a C dangling bond (backed by three Si) near the interface of SiO2 on the polar faces of 4H-SiC (model 3), 0.7 Å into the 4H-SiC from interface 2, the C face, (000-1), of 4H-SiC against SiO2, total charge +1, reaction: C-H → bare C + H in a nearby bond
functional: r2SCAN meta-GGA
remark: one path at one site in one model; the bonds that change differ from those named; the products have a lower arrangement; the same calculation in HSE06 missed its lab check
energy of the final state relative to the neutral passivated site alone and a hole at the valence edge of 4H-SiC: 2.75 eV